Computed values

Within r2SCAN+rVV10//rev-vdW-DF2, the reaction Ru(chd)(CO)3* → Ru(cyclo[CH2CHCHCHCHCH])(CO)3* + H* on Ru(10-15) (chd: 1,3-cyclohexadiene) (remark: the same calculation in rev-vdW-DF2 missed its lab check; the barrier may be far too high, as the path may not begin at the reactant's lowest pose; it probably has a faster way to split) is found to have an activation energy from the adsorbed reactant of 0.79 eV and an E$_{TS}$ − E(gas-phase reactant) of -3.94 eV.